{"compound": "B5P2AsSb2", "space_group": "C2", "method": "GGA-PBEsol", "transverse sound velocity v_t of the polycrystalline aggregate [km/s]": 4.854, "Θ_D (elastic) [K]": 656.4}
{"compound": "CaMg2Al2N4", "space_group": "Cm", "method": "GGA-PBEsol", "transverse sound velocity v_t of the polycrystalline aggregate [km/s]": 5.047, "Θ_D (elastic) [K]": 730.0}
{"compound": "Rb2SnGeSbBi", "space_group": "Cm", "method": "r2SCAN meta-GGA", "transverse sound velocity v_t of the polycrystalline aggregate [km/s]": 1.683, "Θ_D (elastic) [K]": 165.9}
{"compound": "TlGaCl5F", "space_group": "P1", "method": "GGA-PBEsol", "transverse sound velocity v_t of the polycrystalline aggregate [km/s]": 1.868, "Θ_D (elastic) [K]": 220.6}